Compound  Symmetry  Functional  Result
C5H8N2O4S  P2_1/c, #14  r²SCAN+rVV10  me* at 4° from c 9.8 mₑ; conduction-band effective mass along b 20 mₑ; electron effective mass at 4° from the normal to the bc plane 29 mₑ
RbBa2PaS5  Immm, #71  r²SCAN+rVV10  me* along a 2.0 mₑ; electron effective mass along c 9.4 mₑ; conduction-band effective mass along b 14 mₑ
ZnBeTe2  Pna2_1, #33  r²SCAN+rVV10  conduction-band effective mass along b 0.25 mₑ; electron effective mass along c 0.68 mₑ; me* along a 1.1 mₑ
LiCaMoO4Cl  P2_1/m, #11  r²SCAN  electron effective mass along c 2.0 mₑ; conduction-band effective mass along b 4.2 mₑ; me* along a 38 mₑ
C14H11Cl3N4O2  P-1, #2  r²SCAN+rVV10  electron effective mass along an axis tilted 16 degrees from [10−1] 10 mₑ; electron effective mass me* (19° off the b-axis) 12 mₑ; electron effective mass along an axis tilted 5 degrees from [1−11] 21 mₑ
BaSn2P2  P4_2mc, #105  r²SCAN+rVV10  mn* parallel to the (001) plane 0.31 mₑ; electron effective mass along c 1.3 mₑ
YInS2  R3m  r²SCAN+rVV10  mn* parallel to the (001) plane 0.56 mₑ; electron effective mass along c 0.64 mₑ
NaAtO2F2  Cmcm, #63  r²SCAN  electron effective mass along c 0.68 mₑ; me* along a 1.4 mₑ; conduction-band effective mass along b 9.8 mₑ
Na2PtS3  C2/m, #12  r²SCAN  electron effective mass along an axis tilted 9 degrees from [101] 0.56 mₑ; conduction-band effective mass along b 1.2 mₑ; electron effective mass along an axis tilted 13 degrees from [10−1] 2.3 mₑ
NaLiMnTe2  P3m1, #156  r²SCAN+rVV10  mn* parallel to the (001) plane 1.0 mₑ; electron effective mass along c 12 mₑ
RbUBr4  C2/c, #15  r²SCAN+U  electron effective mass along c 0.079 mₑ
phosgenite (Pb2(CO3)Cl2)  -  r²SCAN  mn* parallel to the (001) plane 0.55 mₑ; electron effective mass along c 0.61 mₑ
Rb3K3Bi2  P3m1, #156  r²SCAN+rVV10  mn* parallel to the (001) plane 0.14 mₑ; electron effective mass along c 0.085 mₑ
Y6ReO12  R-3, #148  r²SCAN  mn* parallel to the (001) plane 6.5 mₑ; electron effective mass along c 4.4 mₑ
C7H5CaNO5  P2_1/c, #14  r²SCAN+rVV10  conduction-band effective mass along b 7.5 mₑ; electron effective mass at 11° from the normal to the ab plane 13 mₑ; electron effective mass at 11° from the a axis 35 mₑ
Tl3Er3ZrSe8  R-3m, #166  r²SCAN+rVV10  mn* parallel to the (001) plane 0.55 mₑ; electron effective mass along c 6.3 mₑ
PmHICl  R3m, #160  r²SCAN+rVV10  mn* parallel to the (001) plane 1.8 mₑ; electron effective mass along c 1.4 mₑ
NiTeO4  P2_1/c, #14  r²SCAN+U  me* at 3° from c 0.38 mₑ; electron effective mass at 3° from the normal to the bc plane 0.42 mₑ; conduction-band effective mass along b 0.49 mₑ
Rb2LiPuBr6  P2_1/c, #14  r²SCAN+rVV10  conduction-band effective mass along b 22 mₑ; electron effective mass at 21° from the normal to the bc plane 30 mₑ
TlPO3  P-42_1c, #114  r²SCAN  mn* parallel to the (001) plane 0.83 mₑ; electron effective mass along c 0.53 mₑ
La2HfO5  Pnma, #62  r²SCAN  electron effective mass along c 0.57 mₑ; conduction-band effective mass along b 0.64 mₑ; me* along a 0.67 mₑ
Rb3Hg2Cl7  I4/mmm, #139  r²SCAN+rVV10  mn* parallel to the (001) plane 0.33 mₑ; electron effective mass along c 1.5 mₑ
Hf3ZrO8  P1, #1  r²SCAN  electron effective mass me* (39° off the b-axis) 2.1 mₑ; me* at 41° from c 2.2 mₑ; electron effective mass at 49° from the normal to the bc plane 4.3 mₑ
C11H8ClN3O  P-1  r²SCAN+rVV10  electron effective mass at 11° from the normal to the ab plane 2.4 mₑ; electron effective mass along an axis tilted 8 degrees from [110] 8.1 mₑ
Bi3Mn4O12(NO3)  P312, #149  r²SCAN+U+rVV10  mn* parallel to the (001) plane 4.6 mₑ
Sb(N3)3  P-1, #2  r²SCAN+rVV10  me* at 5° from c 0.63 mₑ; electron effective mass at 8° from the normal to the bc plane 2.9 mₑ; electron effective mass at 2° from the normal to the ac plane 16 mₑ
Rb2BiCo3F12  C2/m, #12  r²SCAN+U  electron effective mass at 19° from the normal to the ab plane 5.6 mₑ; conduction-band effective mass along b 14 mₑ
Ba2BiTcO6  I4/m, #87  r²SCAN  mn* parallel to the (001) plane 1.8 mₑ; electron effective mass along c 45 mₑ
MnFeSbO6  P42nm  r²SCAN+U  mn* parallel to the (001) plane 2.6 mₑ; electron effective mass along c 12 mₑ
K2Cr2TiSe6  C2/m, #12  r²SCAN+rVV10  me* along a 1.5 mₑ; conduction-band effective mass along b 1.7 mₑ; electron effective mass perpendicular to the ab plane 10 mₑ
C13H17BrO3  P2_1, #4  r²SCAN+rVV10  conduction-band effective mass along b 7.4 mₑ; electron effective mass at 2° from the a axis 12 mₑ
RbH2PO4·H2O  P21/c  r²SCAN  electron effective mass along an axis tilted 2 degrees from [10−1] 0.50 mₑ; conduction-band effective mass normal to that direction 0.52 mₑ